Calculated properties

α-cristobalite SiO₂(101) with a single-silanol density of 4.9 nm⁻², reaction O-H* + POCl3 → O-POCl2* + HCl (first ligand exchange), cell area 1.63 nm² / transition-state theory on HSE06-D3(BJ)//r²SCAN+rVV10 (remark: r2SCAN+rVV10 missed its lab check on barriers) / log10 of the rate constant of crossing the barrier in s⁻¹ (from the adsorbed state, 300 °C) -2.1 / log10 of the rate constant of crossing the barrier in s⁻¹ (from the adsorbed state, 400 °C) -0.1
clean (-111) face of m-ZrO₂, reaction N2H4 → NHNH2* + H* (dissociative adsorption), cell area 1.33 nm² / transition-state theory on rev-vdW-DF2//r²SCAN+rVV10 (remark: r2SCAN+rVV10 missed its lab check on barriers; a higher saddle may lie on the way) / log10 of the rate constant of crossing the barrier in s⁻¹ (from the adsorbed state, 100 °C) 1.9 / log10 of the rate constant of crossing the barrier in s⁻¹ (from the adsorbed state, 200 °C) 4.2 / log10 of the rate constant of crossing the barrier in s⁻¹ (from the adsorbed state, 300 °C) 5.8 / log10 of the rate constant of crossing the barrier in s⁻¹ (from the adsorbed state, 400 °C) 6.9
β-Si3N4(0001) with 6.0 NH2 and 6.0 NH per nm², etch step (*N)2(*NH)SiF + HF(g) + MeOH(g) → (*N)2SiF2···*NH2 + CH3OH(g) (HF adding across the Si-N back bond (to *NH), with MeOH as the proton's relay), 1.50 nm² cell / transition-state theory on RPBE//r²SCAN+rVV10 (remark: r2SCAN+rVV10 missed its lab check on barriers; a higher saddle may lie on the way) / log10 of the rate constant of crossing the barrier in s⁻¹ (from the adsorbed state, 25 °C) -11.1 / log10 of the rate constant of crossing the barrier in s⁻¹ (from the adsorbed state, 250 °C) -1.3 / log10 of the rate constant of crossing the barrier in s⁻¹ (from the adsorbed state, 600 °C) 4.0
Cu(111) surface, no adsorbates or surface termination groups, reaction MoF6 → MoF5* + F* (dissociative adsorption), 0.88 nm² supercell / transition-state theory on r²SCAN+rVV10 (remark: this method missed its lab check on barriers; a higher saddle may lie on the way; its electronic state is in doubt; the path was followed in a higher electronic state) / log10 of the rate constant of crossing the barrier in s⁻¹ (from the adsorbed state, 100 °C) 0.2 / log10 of the rate constant of crossing the barrier in s⁻¹ (from the adsorbed state, 200 °C) 2.7 / log10 of the rate constant of crossing the barrier in s⁻¹ (from the adsorbed state, 300 °C) 4.4 / log10 of the rate constant of crossing the barrier in s⁻¹ (from the adsorbed state, 400 °C) 5.5